crystal & space group & case & theory & result \\
\hline
LiVCl4 & P-1, #2 & - & r2SCAN+U+rVV10 & n(V 3d) per atom summed over filled states 3.4; DOS-weighted average of E − E_VBM over occupied V 3d states -2.01 eV; n(Cl 3p) per atom summed over filled states 5.5; DOS-weighted average of E − E_VBM over occupied Cl 3p states -2.61 eV \\
SnBiSb & P3m1 & 119Sn Mössbauer spectrum & r2SCAN+rVV10 & Sn IS vs. CaSnO3 or SnO2 2.47 mm/s; Sn quadrupole splitting 0.01 mm/s; electric field gradient (EFG) Vzz at tin nuclei -0.085 ×10²¹ V/m²; quadrupole asymmetry parameter for tin 0.00 \\